Simulation summary

Calculations on C14 NbMn2 with DFT (PBE) yield a DOS within ~0.4 eV of E_F of 1.469 states/eV per atom, a spin polarization around the Fermi energy of 0.53 % and a maximum site-projected spin moment of 0.581 Bohr magnetons.